[BEEF-vdW on rev-vdW-DF2 geometries] pristine Co(0001), ordered monolayer of the amine C8H19N (R-NH2 → RNH2*, R = octyl), coverage 4.76 molecules nm⁻², 1 per surface cell (remark: not checked against measurements; uncertain by about 0.2 μB): change in the ferromagnetic slab's spin moment on coating = -0.3 μB per molecule